tetragonal AuPt (space group P4/mmm) / DFT (PBEsol) / N(E) within ~0.2 eV of EF: 0.841 states/eV per atom / average electron speed at the Fermi level: 4.730 10⁵ m/s
tetragonal CuNi (space group P4/nmm), (110) surface plane, 3.5 Å film / DFT (PBEsol) / N(E) within ~0.2 eV of EF: 1.392 states/eV per atom / spin polarisation of the electronic states near the Fermi level: -65.37 % / largest atomic spin magnetic moment: 0.560 μ_B
tetragonal SnSiTe (space group P4/nmm), two-dimensional (2D) nanosheet, 2 layers / r²SCAN+rVV10 / N(E) within ~0.2 eV of EF: 0.417 states/eV per atom
orthorhombic NiTiSi2 (space group Pmn2_1), (100) surface plane, 5.7 Å film / DFT (PBE) / N(E) within ~0.2 eV of EF: 0.725 states/eV per atom
monoclinic SbVSe4 (space group P2/m), two-dimensional (2D) nanosheet, 1 layer / PBE+D3(BJ) / N(E) within ~0.2 eV of EF: 0.639 states/eV per atom / spin polarisation of the electronic states near the Fermi level: 34.96 % / largest atomic spin magnetic moment: 0.965 μ_B
Fe2Ni3 (space group Immm), (001) surface, 12.6 Å film / DFT (PBE) / N(E) within ~0.2 eV of EF: 0.977 states/eV per atom / spin polarisation of the electronic states near the Fermi level: -70.20 % / largest atomic spin magnetic moment: 2.705 μ_B
rhombohedral ZrHf (space group R-3m), (10-10) surface plane, 3.6 Å film / DFT (PBEsol) / N(E) within ~0.2 eV of EF: 1.686 states/eV per atom
monoclinic IrTiSi2 (space group P2_1/m), (001) surface plane, 18.1 Å film / DFT (LDA) / N(E) within ~0.2 eV of EF: 0.544 states/eV per atom
CuIn2 (space group C2/m), (010) surface, 5.3 Å film / DFT (PBE) (remark: doubtful) / N(E) within ~0.2 eV of EF: 0.498 states/eV per atom
orthorhombic InAuPdPt (space group Pmm2) / DFT (PBEsol) / N(E) within ~0.2 eV of EF: 0.291 states/eV per atom / average electron speed at the Fermi level: 8.256 10⁵ m/s
B2 CoFe (space group Pm-3m) / DFT (PBE) / N(E) within ~0.2 eV of EF: 0.682 states/eV per atom / average electron speed at the Fermi level: 4.006 10⁵ m/s / spin polarisation of the electronic states near the Fermi level: -53.94 % / largest atomic spin magnetic moment: 2.802 μ_B; vs lab value: ordered moment 2.8 μB (for Fe, ordered alloy, approximate, neutron diffraction and magnetization)
trigonal Cd2BaSb2 (space group P-3m1) / DFT (PBEsol) (remark: doubtful) / N(E) within ~0.2 eV of EF: 0.038 states/eV per atom
RuNi (space group R-3m) / DFT (r2SCAN) / N(E) within ~0.2 eV of EF: 1.171 states/eV per atom / average electron speed at the Fermi level: 4.040 10⁵ m/s
γ-TiCu (space group P4/nmm) / DFT (r2SCAN) / N(E) within ~0.2 eV of EF: 0.582 states/eV per atom / average electron speed at the Fermi level: 3.924 10⁵ m/s
rammelsbergite (nickel diarsenide) (space group Pnnm) / DFT (PBEsol) / N(E) within ~0.2 eV of EF: 0.393 states/eV per atom
Sn3Te2 (space group P21/m) / DFT (PBE) / N(E) within ~0.2 eV of EF: 0.351 states/eV per atom
1T-titanium diselenide (space group P-3m1), two-dimensional (2D) nanosheet, 4 layers / DFT (LDA) / N(E) within ~0.2 eV of EF: 0.320 states/eV per atom
orthorhombic MnNb (space group Cmmm), (010) surface plane, 11.1 Å film / DFT (LDA) / N(E) within ~0.2 eV of EF: 1.176 states/eV per atom / spin polarisation of the electronic states near the Fermi level: 17.41 % / largest atomic spin magnetic moment: 1.266 μ_B
Hf4C3N (space group R-3m), (11-20) surface, 6.6 Å film / DFT (LDA) / N(E) within ~0.2 eV of EF: 0.334 states/eV per atom
trigonal In3NiPd (space group P3m1), (11-20) surface plane, 8.9 Å film / DFT (PBEsol) / N(E) within ~0.2 eV of EF: 0.445 states/eV per atom
orthorhombic MnPBr (space group Pca2_1), (100) surface plane, 5.8 Å film / DFT (PBE) (remark: not the ground state; doubtful) / N(E) within ~0.2 eV of EF: 0.427 states/eV per atom / spin polarisation of the electronic states near the Fermi level: -5.68 %
CuGa2, (110)-oriented film, about 10 Å thick / PW91 / N(E) within ~0.2 eV of EF: 0.342 states/eV per atom
tetragonal Zn2NiMn (space group P4/mmm), (110) surface plane, 7.4 Å film / DFT (PBE) / N(E) within ~0.2 eV of EF: 0.672 states/eV per atom / spin polarisation of the electronic states near the Fermi level: -27.08 % / largest atomic spin magnetic moment: 3.112 μ_B
orthorhombic RuSc3C4 (space group Immm), (100) surface plane, 4.9 Å film / DFT (LDA) / N(E) within ~0.2 eV of EF: 0.755 states/eV per atom